Calculated properties

monoclinic Zr₃N₂ (C2/m, monoclinic), substitutional Ti on the Zr site (site 1 of 2), 1 in 21 | HSE06 | electronic density of states near the Fermi level (within about 0.4 eV): 0.347 states/eV per atom
rhombohedral KHS (potassium bisulfide) (R3m, rhombohedral), substitutional Rb on the K site, 1 in 12 | HSE06 | theoretical largest spacing between adjacent energy levels near the Fermi level: 4.484 eV | theoretical ε(lowest unoccupied) − ε(highest occupied): 4.484 eV
rhombohedral CoBaS₂O₈ (R3̄, rhombohedral) | PBEsol | maximum spin magnetic moment on a single atom: 2.588 μB
tetragonal Si₃C₂Ge (P4̄m2, tetragonal), neutral interstitial C, 48-atom cell, from the pure elements | r2SCAN (remark: doubtful) | formation enthalpy: 2.6 eV
monoclinic MnVCa₂O₇ (Cm, monoclinic) | PBEsol (remark: doubtful) | theoretical largest spacing between adjacent energy levels near the Fermi level: 1.158 eV
hexagonal CuPdSr₂As₂ (P6̄m2, hexagonal), (112̄0) face, 4.2 Å film | MACE-MPA-0 (machine-learned potential) | surface energy γ: 0.8 J m⁻²
NiAs-type aluminium phosphide (P6₃/mmc, hexagonal), substitutional Sb on the Al site, 1 in 18 | vdW-DF3-opt2 | electronic density of states near the Fermi level (within about 0.4 eV): 0.134 states/eV per atom
trigonal Ga₂InP₃ (P3m1, trigonal), neutral H interstitial defect, 36-atom cell | r2SCAN | displacement d_max of the most displaced host atom: 0.496 angstrom
TaPd (P4/nmm), Ga substituting for Pd, 1 in 16 | HISS | electronic density of states near the Fermi level (within about 0.4 eV): 0.390 states/eV per atom
tetragonal MoW₄O₁₂ (I4/mmm, tetragonal), neutral vacant W site, 34-atom cell | r2SCAN | electronic density of states near the Fermi level (within about 0.4 eV): 0.210 states/eV per atom | near-EF spin polarization: -3.73 % | maximum spin magnetic moment on a single atom: 1.433 μB
12R-Ru₃ZrBa₄O₁₂ | BEEF-vdW | electronic density of states near the Fermi level (within about 0.4 eV): 0.409 states/eV per atom | near-EF spin polarization: -33.41 % | maximum spin magnetic moment on a single atom: 1.057 μB
monoclinic Sc₆GeTe₅ (C2/m, monoclinic), (010) face, 12.2 Å film | PET-MAD-S 1.6 (machine-learned potential) | surface energy γ: 0.7 J m⁻²
monoclinic MnMg₂IBr₅ (Cm, monoclinic) | LDA (remark: doubtful: it includes the strain energy of another functional's geometry) | enthalpy of mixing ΔH_mix from the P3̄1m end members Mg₂MnI₆ and Mg₂MnBr₆: 6.884 meV per atom
orthorhombic Ga₆Mn₅ (Immm, orthorhombic), (001) face, 11.8 Å film | HSE06 | electronic density of states near the Fermi level (within about 0.2 eV): 0.344 states/eV per atom | near-EF spin polarization: -27.17 % | maximum spin magnetic moment on a single atom: 4.253 μB
triclinic Ga₃AlTe₁₀ (P1, triclinic) | rVV10 (remark: doubtful: it relaxed to a cell whose proportions differ from the given one's by over 8%) | volume: 33 Å3/atom
cubic CuMoTi₂ (Fm3̄m, cubic), (110) face, 6.5 Å film | HSE06 | electronic density of states near the Fermi level (within about 0.2 eV): 0.725 states/eV per atom